Calculated properties

AgCu3Cl4 [I-42m, no. 121], (001)-plane biaxial strain: +0.8%
functional: r2SCAN meta-GGA
E_strain: 0.166 meV atom⁻¹
avg. in-plane stress (+ = tension): 0.159 GPa